Simulation summary

According to optB88-vdW, RbBiS2 (space group No. 166) has a volume of 29.6 Å³/atom.
At the DFT (PBEsol) level, AlB2-type YB2 (at 8 GPa) shows a bulk modulus of 202 GPa.